DFT results

Crystal; Symmetry; Case; Functional; Remark; E_surf [J/m2]
Sc₃Cu₂Al; P4/mmm; (101) slab, 9.2 Å thin film; HSE06; doubtful: it includes the strain energy of another functional's geometry; 1.7
LaIrAl₃; I4mm; (100) slab, 4.3 Å thin film; LDA (VWN); doubtful: it includes the strain energy of another functional's geometry; 1.4
ordered Cs₀.₅Rb₀.₅PbBi; Imm2; (010) slab, 7.0 Å thin film; N12; doubtful: it includes the strain energy of another functional's geometry; 0.1
ScHf₂Zr₃N₆; C2/m; (010) slab, 14.4 Å thin film; r2SCAN+SOC; doubtful: it includes the strain energy of another functional's geometry; 3.0
In₂AlAs₃; C2; (100) slab, 18.9 Å thin film; PBEsol; -; 0.7
LiTaIrAl; F-43m; (110) slab, 6.5 Å thin film; r2SCAN+SOC; doubtful: it includes the strain energy of another functional's geometry; 2.4
PdNiTe; Pnma; (010) slab, 9.4 Å thin film; PBEsol; -; 1.0
Sr₃YZn₄; P4/mmm; (110) slab, 13.2 Å thin film; HISS; doubtful: it includes the strain energy of another functional's geometry; 0.7
Cu₂HfS₃; C2/m; (110) slab, 3.6 Å thin film; r2SCAN; -; 0.5
SrRhZn; P4/nmm; (100) slab, 11.2 Å thin film; PBEsol; -; 1.0
Mg₂ScZn; I4/mmm; (100) slab, 4.5 Å thin film; r2SCAN; -; 1.1
ZrInTe; I4/mmm; (100) slab, 4.0 Å thin film; HSE06; doubtful: it includes the strain energy of another functional's geometry; 0.9